First-principles data

According to r2SCAN, the Zn–Si complex (ZnIn–SiIn) in bixbyite In2O3 (charge 0, on the In site with 6 O at 2.13 to 2.23 Å, atom: Zn with 5 O at 2.02 to 2.19 Å, part of the defect) has a Bader charge of Zn (ground state) of 1.34 e.

According to r2SCAN, the vacancy–Na complex (VS–NaZn) in zincblende ZnS [F-43m, cubic] (charge state -1) has a Bader charge of Zn (mean over 3 atoms 2.4 Å from the defect's centre) of 0.60 e, a Bader charge of S (mean over 3 atoms 3.2 Å from the defect's centre) of -1.01 e, a Bader charge of S (mean over 6 atoms 3.8 Å from the defect's centre) of -0.94 e, a Bader charge of Zn (mean over 2 atoms 4.0 Å from the defect's centre) of 0.93 e, a Bader charge of S (mean over 3 atoms 4.6 Å from the defect's centre) of -0.94 e and a Bader charge of Zn (mean over 3 atoms 5.0 Å from the defect's centre) of 0.94 e.

At the r2SCAN level, vacancy-mediated migration of Zn in cubic AuAl2 [Fm-3m, cubic] (substitutional on the Al site, paired with V_Al) shows a Bader charge of Zn (at the transition state) of 0.35 e, a magnetic moment of Zn (at the transition state) of 0 μB, a relaxation volume (at the transition state) of 0.9 Å³, a shortest Zn-Au distance (at the transition state) of 2.63 Å and a shortest Zn-Al distance (at the transition state) of 2.92 Å.